Al2B2N3Sb (R3m) by PBE+D3(BJ) => mean atomic volume 11.0 Å3/atom
BaCaHf2O6 (Imm2) by MACE-MPA-0 (machine-learned potential) => minimum optical phonon frequency ω_min at the Γ point (imaginary modes negative) -58.29 1/cm
BaSrIn2O5 (Cc), +0.5% [100] uniaxial strain by PBE (remark: doubtful) => directionally averaged hole effective mass (harmonic mean) 0.766 m_e
Rb4CuAsBr3 (P-6m2) by PBE => computed E_gap 0.00 eV
NaPd3 (I4/mmm), (001) in-plane biaxial strain of +3%, no out-of-plane cell relaxation by LDA => density of states within about 0.2 eV of the Fermi energy 1.262 states/eV per atom, mean Fermi velocity ⟨vF⟩ 1.902 10⁵ m/s
Hf2AgCd (P4mm), (001) biaxial strain, ε = +3% by PBEsol => mean Fermi velocity ⟨vF⟩ 5.234 10⁵ m/s, elastic strain energy 9.959 meV/atom, mean in-plane stress (negative in compression) 2.846 GPa
Pb2TiSnO6 (P4/mmm), using the Ba2TiSnO6 cell parameters by PBEsol => mean NN distance 2.159 Å, mean bond length between the Pb site and its 12 nearest neighbours 2.867 Å
lutetium orthotantalate (I4_1md) by r2SCAN => directionally averaged hole effective mass (harmonic mean) 3.137 m_e
Pt5PdGe2Si (Amm2) by PBEsol => mean atomic volume 14.9 Å3/atom
CsKF2 (P4/mmm) by PBEsol => E_f -2.63 eV atom⁻¹
VOBr, sheet, +4% biaxial strain in its plane by revPBE => computed E_gap 0.00 eV
CdZnMn4O8 (F222), (001) biaxial strain, ε = -1.5% by PBEsol => net spin moment 0.00 μB per atom